Computed values

Mn2P [P4/nmm] by DFT-r2SCAN -> absorptive part ε2 of the interband dielectric function averaged from 800 to 2500 nm 23